Q: What does r²SCAN+rVV10 give for Pd2P3S (space group C2/c)?
A: The computed band gap is 0.80 eV.

Task: estimate the r²SCAN+rVV10 result for tetragonal Cu$_{3}$ZnTe$_{4}$ (space group I-42m, #121) (face: (1 1 0)).
Answer: surface energy of the lowest termination of (110) 0.46 J/m² and work function of the lowest termination of (110) 5.06 eV

Task: estimate the HSEsol result for zinc-blende beryllium telluride.
Answer: volume 21.9 Å³ per atom

Task: estimate the HSE06 with spin-orbit coupling where it matters, at 300 K result for InN (indium(III) nitride).
Answer: density-of-states mass of the electrons in HSE06 0.07 mₑ

Q: What does r²SCAN+rVV10 give for monoclinic Sc$_{4}$Se$_{3}$S$_{2}$ (space group C2/m, #12)?
A: The spin polarisation of the current, negative for the minority spin is 0.00 %, the root-mean-square Fermi velocity is 4.87 10⁵ m/s, the lowest plasma frequency of any direction is 3.08 eV, the resistivity times mean free path is 19.2 10⁻¹⁶ Ω m², the resistivity times mean free path, along the best axis is 14.4 10⁻¹⁶ Ω m² and the resistivity times mean free path, along the worst axis is 24.7 10⁻¹⁶ Ω m².

Task: estimate the DFT (r2SCAN) result for Zn(OH)2·H2O (space group P1).
Answer: formation energy -1.16 eV per atom

Q: What does r²SCANh give for orthorhombic LiSr$_{2}$Al(CN$_{2}$)$_{4}$ (space group Pban, #50)?
A: The net magnetic moment is 0.00 μB per atom.

Q: What does DFT (r2SCAN) give for NaCuAl2Te4 (space group C2/m)?
A: The change of the mean refractive index with pressure is 42.19 10⁻³ per GPa, the largest stress-optic coefficient is 96.96 per TPa, the largest acousto-optic figure of merit for longitudinal sound is 247.64 10⁻¹⁵ s³/kg and the largest Brillouin figure n⁷p²/ρv is 1600.2 10⁻⁹ m² s/kg.

Q: What does r²SCAN's bands fitted to HSE06's (with spin-orbit coupling) give for rhombohedral BaThP$_{2}$ (space group R-3m, #166) (temperature: 600, bands: hse06, carriers: electrons, doping: 19)?
A: The band gap of the bands used, in HSE06 with spin-orbit coupling is 0.73 eV.

Task: estimate the hybrid DFT (HSE06) result for Ca3Al2N4 (space group C2/c).
Answer: computed least direct gap 3.76 eV, density 3.21 g/cm³ and energy above competing phases 5 meV/atom
As measured, Ca3Al2N4 (monoclinic, first polymorph) has a density of 3.097 g/cm³ (single crystal, calculated from X-ray cell).

Task: estimate the DFT (r2SCAN) result for monoclinic Ba$_{4}$AlTaO$_{8}$ (space group P2$_{1}$/c, #14).
Answer: net magnetic moment 0.00 μB per atom

Q: What does r²SCAN+rVV10 with independent particles and HSE06's gap, where absorption reaches 1 per μm give for rhombohedral AgInS$_{2}$ (AIS) (space group R-3m, #166) (remark: by direct transitions alone, 0.92 eV above the indirect gap)?
A: The photon energy at which absorption reaches 1 per μm is 2.90 eV.

Task: estimate the hybrid DFT (HSE06) result for monoclinic ScHO (space group P2$_{1}$/c, #14).
Answer: computed least direct gap 4.79 eV, density 3.10 g/cm³ and energy above competing phases 51 meV/atom

Q: What does DFT (r2SCAN) give for tetragonal NaCuGa$_{2}$Te$_{4}$ (space group I-42m, #121)?
A: The shear modulus is 13 GPa and the Young's modulus is 36 GPa.

Q: What does r²SCAN+U give for monoclinic Li$_{5}$V$_{3}$O$_{8}$ (space group C2/m, #12)?
A: The bulk modulus is 122 GPa.

Task: estimate the Boltzmann equation in r²SCAN result for TlBiHf2(BO3)4 (space group R-3) (temperature: 300).
Answer: mean lattice thermal conductivity at 300 K by the Boltzmann equation in r2SCAN 1.61 W/(m K), lattice thermal conductivity in its worst direction at 300 K by the Boltzmann equation in r2SCAN 0.64 W/(m K), ratio of the best direction's lattice thermal conductivity to the worst's at 300 K by the Boltzmann equation in r2SCAN 3.30, mean width of the phonons, as a share of their frequency, in r2SCAN at 300 K 3.6 % and share of the lattice thermal conductivity that is tunnelling between modes at 300 K by the Boltzmann equation in r2SCAN 19.39 %

Task: estimate the DFT (r2SCAN) result for cubic Li$_{2}$InAl (space group F-43m, #216).
Answer: volume 17.7 Å³ per atom

Q: What does hybrid DFT (HSE06) give for TlBaLaSi3O9 (space group Cc)?
A: The computed band gap is 5.43 eV.

Task: estimate the r²SCAN+rVV10 result for monoclinic Cs$_{2}$BeGeTe$_{4}$ (space group Cc, #9).
Answer: computed band gap 0.60 eV

Task: estimate the Boltzmann equation in r²SCAN+rVV10, with Ge's mass set to 127.6 result for tetragonal Al$_{2}$GeTe (space group I-42d, #122) (temperature: 300, mass of: Ge, mass: 127.6).
Answer: share of the lattice thermal conductivity that is tunnelling between modes at 300 K by the Boltzmann equation in r2SCAN, with one element's mass changed 0.80 %, share of the heat-carrying phonons' scattering that is by four-phonon collisions at 300 K by the Boltzmann equation in r2SCAN, with one element's mass changed 9.8 %, free path beyond which half of the heat is carried at 300 K by the Boltzmann equation in r2SCAN, with one element's mass changed 296.9 nm, lattice thermal conductivity along a at 300 K by the Boltzmann equation in r2SCAN, with one element's mass changed 21.75 W/(m K), lattice thermal conductivity along b at 300 K by the Boltzmann equation in r2SCAN, with one element's mass changed 21.75 W/(m K) and lattice thermal conductivity along c at 300 K by the Boltzmann equation in r2SCAN, with one element's mass changed 20.19 W/(m K)

Task: estimate the r²SCAN+rVV10 result for the (001) face of monoclinic CsHg$_{2}$Cl$_{5}$ (space group P2$_{1}$/m, #11).
Answer: surface energy 0.17 J/m²

Task: estimate the DFT (r2SCAN) result for orthorhombic EuZnIn (space group Pnma, #62).
Answer: mean linear thermal expansion at 300 K in the full quasi-harmonic approximation by r2SCAN 20.5 10⁻⁶/K, share of the positive part of the expansion at 300 K that modes with a negative Grüneisen parameter cancel, by r2SCAN 0.00 % and product of Young's modulus and the square of r2SCAN's mean linear expansion at 300 K 25.0 J/(m³ K²)

Q: What does DFT (r2SCAN) give for the (01-12) face of trigonal MnFeRu$_{2}$Ga$_{2}$ (space group P-3m1, #164)?
A: The surface energy is 1.90 J/m².

Q: What does DFT (r2SCAN) give for monoclinic PtSi$_{2}$P$_{2}$ (space group C2/c, #15)?
A: The volume is 17.1 Å³ per atom.

Q: What does DFT (r2SCAN) give for Ba2ScSbO6 (space group Fm-3m)?
A: The density is 6.42 g/cm³, the energy above competing phases is -126 meV/atom and the cohesive energy is 5.72 eV/atom.
As measured, Ba2ScSbO6 (tetragonal) has a density of 6.54 g/cm³.

Q: What does DFT (r2SCAN) give for cubic VCrAl$_{2}$ (space group Fm-3m, #225)?
A: The volume is 14.6 Å³ per atom.

Q: What does hybrid DFT (HSE06) give for cubic AcP (actinium phosphide) (space group Fm-3m, #225)?
A: The computed band gap is 0.54 eV.

Q: What does DFT (r2SCAN) give for hexagonal Mg$_{2}$InB$_{2}$ (space group P-6m2, #187) (spin-orbit: if heavy)?
A: The phonon-limited resistivity at 300 K along the best direction is 6.23 μΩ cm, the ratio of the highest to the lowest resistivity by direction is 5.53, the phonon-limited resistivity at 77 K by Ziman's formula in r2SCAN, with any correction for spin-orbit coupling is 1.49 μΩ cm, the rise of the phonon-limited resistivity with temperature at 300 K in r2SCAN, with any correction for spin-orbit coupling is 0.385 % per K, the Drude lifetime of the electrons at 300 K in r2SCAN, with any correction for spin-orbit coupling is 17.9 fs and the plasma energy in r2SCAN, with any correction for spin-orbit coupling is 5.65 eV.

Task: estimate the r²SCAN+rVV10 result for tetragonal Pt$_{3}$Zn$_{2}$Te (space group I4/mmm, #139).
Answer: net magnetic moment 0.00 μB per atom

Q: What does DFT (r2SCAN) give for rhombohedral RhAlSi$_{6}$ (space group R-3, #148)?
A: The density is 3.83 g/cm³, the energy above competing phases is 143 meV/atom and the cohesive energy is 4.78 eV/atom.

Q: What does r²SCAN+rVV10 give for orthorhombic Er$_{15}$Ga$_{2}$Si$_{14}$ (space group Immm, #71)?
A: The shear modulus is 72 GPa and the Young's modulus is 175 GPa.

Q: What does DFT (r2SCAN) give for tetragonal Li$_{2}$SrO (space group P4/nmm, #129)?
A: The volume is 18.9 Å³ per atom.